Ba5SrGa4 (space group C2/m) by r²SCAN -> DOS at E$_{F}$ 0.57 per eV per atom
EuOs$_{4}$Sb$_{12}$ (space group Im$\bar{3}$, #204) by r²SCAN+rVV10 -> DOS at E$_{F}$ 0.78 per eV per atom
Eu$_{2}$Rh$_{3}$Ga$_{9}$ (space group Cmcm, #63) by r²SCAN -> DOS at E$_{F}$ 0.53 per eV per atom
WTe$_{3}$ (space group P2$_{1}$/c, #14) by r²SCAN+rVV10 -> DOS at E$_{F}$ 0.26 per eV per atom
BaMg$_{2}$PtIn (space group I4mm, #107) by r²SCAN -> DOS at E$_{F}$ 0.68 per eV per atom
YAu7Ga5 (space group Imm2) by r²SCAN -> DOS at E$_{F}$ 0.21 per eV per atom
CaY$_{4}$Pd$_{15}$ (space group P4/mmm, #123) by r²SCAN -> DOS at E$_{F}$ 0.45 per eV per atom
Zr$_{5}$GaSb$_{2}$ (space group I4/mcm, #140) by r²SCAN -> DOS at E$_{F}$ 0.52 per eV per atom